I at the Se position in Cu2HgSnS3Se (space group #8) (1 out of 4) was studied in HSE06 (remark: doubtful: it includes the strain energy of another functional's geometry), where its ΔE_sub equals 1.30 eV.
Ti at the Ni position in Ni2In3 (space group #164) (1 out of 12) was studied in HSE06 (remark: doubtful), where its ΔE_sub equals 1.33 eV.
Within GGA-PBEsol, Hf at the Ta position (site 1 of 2) in TiTaC (space group #160) (1 out of 8) is found to have a ΔE_sub of -0.13 eV.
Within SevenNet-l3i5 (machine-learned potential), Ga at the Pb position in PbZnSe2 (space group #186) (1 out of 8) (remark: doubtful: it includes the strain energy of another functional's geometry) is found to have a ΔE_sub of 0.34 eV.